{"compound": "Nb3TeI6Br", "space_group": "P3m1, #156", "system": "(0001) surface plane", "method": "r2SCAN+rVV10", "surface energy [J m-2]": 0.15}
{"compound": "Zn2Cu2O3", "space_group": "R-3m, #166", "method": "r²SCAN", "V/N [Å3/atom]": 13.0}
{"compound": "arsenopyrite-type cobalt diantimonide", "method": "r2SCAN+rVV10", "ρ_calc [g/cm³]": 8.44, "cohesive energy [eV/atom]": 3.64, "electronic density of states at the Fermi level N(EF) [per eV per atom]": 0.104, "experimental value": "density 8.34 g/cm³ (300 K)"}
{"compound": "Ir2RuW", "space_group": "Cmcm, #63", "method": "r²SCAN", "V/N [Å3/atom]": 14.3}
{"compound": "Ir2ScFe3O9", "space_group": "P6_3/mcm, #193", "method": "HSE", "calculated Eg [eV]": 1.76}
{"compound": "V7Ti4MgO16", "space_group": "R-3m, #166", "system": "(10-11) surface plane", "method": "r2SCAN+U", "surface energy [J m-2]": 1.59}
{"compound": "MnRuCu3As", "space_group": "P21/m", "method": "r²SCAN", "ΔHf [eV/atom]": -0.12}
{"compound": "In3As5O12", "space_group": "I-43m, #217", "system": "start: HSE06", "method": "derived from G0W0@HSE06", "one-shot GW bandgap correction ΔEg on top of HSE06 [eV]": 0.94}
{"compound": "Sr3SnO4", "space_group": "P63mc", "method": "r²SCAN", "ΔHf [eV/atom]": -2.52}
{"compound": "Ga2Zn2O5", "space_group": "Pmc2_1, #26", "method": "r²SCAN", "V/N [Å3/atom]": 10.8}
{"compound": "Ga3S7", "space_group": "Pc, #7", "method": "r2SCAN+rVV10", "V/N [Å3/atom]": 23.4}
{"compound": "barium iodate", "space_group": "P-3, #147", "system": "(01-12) surface plane", "method": "r²SCAN", "remark": "perhaps lowered by a distortion", "surface energy [J m-2]": 0.26}
{"compound": "InSiPS2", "space_group": "Cc, #9", "method": "r2SCAN+rVV10", "V/N [Å3/atom]": 22.8}
{"compound": "Co2Ni4B", "space_group": "P4/nbm", "method": "r²SCAN", "remark": "the magnetic order is undecided", "net magnetization [μ_B/atom]": 0.74}
{"compound": "ZnTi3V2N6", "space_group": "Pc", "method": "r²SCAN", "ΔHf [eV/atom]": -1.41}
{"compound": "Al3Si4Sb3", "space_group": "P21", "method": "r2SCAN+rVV10", "net magnetization [μ_B/atom]": 0.00}
{"compound": "orthorhombic niobium oxyphosphate", "system": "(101) surface plane", "method": "r²SCAN", "surface energy [J m-2]": 1.05}
{"compound": "Ni2ZrCN4", "space_group": "R-3m, #166", "method": "r2SCAN+rVV10", "ΔHf [eV/atom]": -0.30}
{"compound": "WFePt2", "space_group": "I4/mmm", "method": "r²SCAN", "net magnetization [μ_B/atom]": 0.56}
{"compound": "SnBiYO6", "space_group": "P-1, #2", "method": "r2SCAN+rVV10", "net magnetization [μ_B/atom]": 0.00}
{"compound": "Cu4SO4Se", "space_group": "I-4, #82", "method": "r2SCAN+rVV10", "ΔHf [eV/atom]": -0.67}
{"compound": "MnP-type palladium monogermanide", "space_group": "Pnma, #62", "method": "r²SCAN", "K0 [GPa]": 137}
{"compound": "GaCr2Hf3N", "space_group": "Fd-3m, #227", "system": "double counting: fixed, bands: r2scan, kelvin: 600", "method": "r2SCAN+DMFT at 600 K with a fixed double counting, paramagnetic", "band gap of the paramagnetic state from DMFT [eV]": 0.0, "DMFT local moment m_loc on long timescales [Bohr magnetons]": 1.82, "equal-time local moment from DMFT [Bohr magnetons]": 2.71}
{"compound": "Mn2HfMg", "space_group": "Cm, #8", "method": "r²SCAN", "V/N [Å3/atom]": 17.8}
{"compound": "Zr2CuAgN2S2", "space_group": "Pm, #6", "method": "r²SCAN", "V/N [Å3/atom]": 16.7}
{"compound": "Ge2WSe7", "space_group": "P2, #3", "method": "PET-MAD, harmonic, on a structure that the potential relaxed and DFT didn't", "lowest Γ-point optical phonon frequency from a machine-learned potential (negative if imaginary) [cm^-1]": 7, "maximum phonon frequency at Γ from a machine-learned interatomic potential (no NAC) [cm^-1]": 312, "lowest cell-doubling zone-boundary phonon frequency (MLIP, imaginary modes shown as negative) [cm^-1]": 4, "imaginary soft-mode frequency from an ML potential (most negative value, 0 if none) [cm^-1]": 0, "maximum phonon frequency (machine-learning potential) [cm^-1]": 312, "MLIP-predicted mean phonon wavenumber [cm^-1]": 159}
{"compound": "MnAl2", "space_group": "C2/c", "system": "no spin", "method": "r²SCAN", "ρ_calc [g/cm³]": 4.64, "cohesive energy [eV/atom]": 3.51, "electronic density of states at the Fermi level N(EF) [per eV per atom]": 1.318}
{"compound": "HfNiTe4", "space_group": "Pmn2_1, #31", "method": "r2SCAN+rVV10", "V/N [Å3/atom]": 27.4}
{"compound": "tetragonal copper ferrite", "method": "r2SCAN+U", "ΔHf [eV/atom]": -1.35, "experimental value": "CuFe2O4 (α): formation enthalpy -967.97 kJ/mol (298 K)"}
{"compound": "CoMo12Ta3", "space_group": "Pm-3m, #221", "method": "r²SCAN", "net magnetization [μ_B/atom]": 0.00}
{"compound": "VNbTe2", "space_group": "P2/c, #13", "method": "HSE", "calculated smallest valence-to-conduction band separation at the same k-point [eV]": 1.22, "calculated band-gap energy (incl. SOC) [eV]": 1.11}
{"compound": "Al3Nb3C", "space_group": "Fd-3m, #227", "method": "r²SCAN", "shear modulus [GPa]": 120, "tensile modulus [GPa]": 296}